DFT results

PBEsol+D3(BJ) gives ordered Ge0.5Si0.5O2 (C2) (ordered C2 structure with 38% unlike-atom pairs) a theoretical VBM–CBM gap of 3.90 eV. r²SCAN predicts that Si2GeO6 (C222) (remark: doubtful) has a direction-averaged hole mass mh (harmonic mean) of 2.982 mₑ.